DFT results

| Compound | Case | Functional | Remark | Result |
|---|---|---|---|---|
| atomic Cl adsorbed on α-cristobalite SiO2(101) with 4.9 NH2 per nm² | coverage 0.61 per nm² | RPBE-D3//r²SCAN+rVV10 | not checked against measurements; the surface is metastable, as it has a lower form | electronic adsorption energy ΔE_ads, exothermic negative -0.93 eV; E(adsorbate/surface) − E(surface) − ½E(Cl2) 0.36 eV |
| O2 adsorption complex on hydroxylated wz-ZnO(10-10) (3.0 terminal OH/nm², 3.0 bridging OH/nm², 3.0 H2O/nm²) | coverage 0.75 per nm², intact | rev-vdW-DF2//r²SCAN+rVV10 | not checked against measurements | electronic adsorption energy ΔE_ads, exothermic negative -0.12 eV |
| Mo(C6H6)2 on a TiN(111) slab whose next N layer is fully exchanged for O | coverage 1.08 per nm², intact | rev-vdW-DF2 | not checked against measurements; an idealized termination | electronic adsorption energy ΔE_ads, exothermic negative -1.31 eV |
| SiHCl3 adsorbate on dimerized Si0.5Ge0.5(100), 2×1 reconstruction, every dimer atom carrying exactly one Cl | coverage 0.82 per nm², intact | ωB97M-V//r²SCAN+rVV10 | not checked against measurements; one random arrangement of the alloy | electronic adsorption energy ΔE_ads, exothermic negative -0.32 eV |
| O2 on C2H5-precovered Ru(0001) (2.9 C2H5/nm²) | 1.02 nm² cell | r²SCAN+rVV10//rev-vdW-DF2 | the same calculation in rev-vdW-DF2 missed its lab check on clean surfaces; an adsorbed state may be short-lived; it may split as it lands; the search may have missed a lower arrangement of the layer | adsorbate binding energy (negative = attractive) -2.19 eV |
| GeH4 adsorbed on NH2/NH3-terminated AlN(0001), 3 NH2 and 1 NH3 per 4 top Al atoms | coverage 1.00 per nm², intact | RPBE-D3//r²SCAN+rVV10 | not checked against measurements; the slab has an unscreened polarization field | electronic adsorption energy ΔE_ads, exothermic negative -0.23 eV |
| BF3 precursor or reactant on an unpassivated monoclinic HfO2(-111) surface | coverage 0.76 per nm², intact | r²SCAN+rVV10 | not checked against measurements | electronic adsorption energy ΔE_ads, exothermic negative -2.56 eV |
| MoCl5 on B/Mo(110) at an B precoverage of 23.2 atoms/nm² | 1.12 nm² cell | RPBE//rev-vdW-DF2 | the same calculation in rev-vdW-DF2 missed its lab check on clean surfaces | adsorbate binding energy (negative = attractive) -0.32 eV |
| HCp adsorbed on the copper (111) surface | - | RPBE//rev-vdW-DF2 | the same calculation in rev-vdW-DF2 missed its lab check | adsorbate binding energy (negative = attractive) 0.63 eV; ΔEf [CH4(g)/H2(g) reference] 7.13 eV |
| Si2H6 adsorbed on Si-terminated hexagonal MoSi2(10-11) | - | rev-vdW-DF2 | this method missed its lab check | adsorbate binding energy (negative = attractive) -0.39 eV; ΔEf [SiH4(g)/H2(g) reference] -0.28 eV |
| atomic Cl on bare m-ZrO2 (001) | coverage 0.93 per nm² | r²SCAN+rVV10 | not checked against measurements; the surface is metastable, as it has a lower form; a bond of the surface opens | electronic adsorption energy ΔE_ads, exothermic negative -2.29 eV; E(adsorbate/surface) − E(surface) − ½E(Cl2) -0.98 eV |
| RuCp2 adsorbed on Si(100)-(2×1), with one OH and one H on each dimer, and every OH on the same side of the row | coverage 0.85 per nm², intact | RPBE-D3//r²SCAN+rVV10 | not checked against measurements | electronic adsorption energy ΔE_ads, exothermic negative -0.79 eV |
| SiMe3(NMe2) adsorbed on bare α-MoO3(010) | coverage 0.77 per nm², intact | RPBE-D3//r²SCAN+rVV10 | not checked against measurements; the gap nearly closes, so it's sensitive to the cell and method; at best metastable, as a reacted form is lower in r2SCAN+rVV10 | electronic adsorption energy ΔE_ads, exothermic negative -0.70 eV |
| benzaldehyde adsorbed on bare RuO2(110) | coverage 0.85 per nm², intact | rev-vdW-DF2 | the same calculation in r2SCAN+rVV10 missed its lab check | electronic adsorption energy ΔE_ads, exothermic negative -1.77 eV |
| AlMe2Cl adsorbed on bare bixbyite In2O3(111) | coverage 0.56 per nm², intact | ωB97M-V//r²SCAN+rVV10 | not checked against measurements; counts from the monomer, though the vapour can be largely dimers | electronic adsorption energy ΔE_ads, exothermic negative -3.18 eV |
| H2S adsorbed on hydroxylated hexagonal La2O3(0001), with 10.0 OH per nm² | coverage 0.83 per nm², intact | rev-vdW-DF2//r²SCAN+rVV10 | not checked against measurements; one of several forms of this termination; the surface is metastable, as it has a lower form; at best metastable, as a reacted form is lower in r2SCAN+rVV10 | electronic adsorption energy ΔE_ads, exothermic negative -0.46 eV |